At the PBE level, tetragonal LaOF (space group P4/nmm) shows a calculated band gap of 4.6 eV.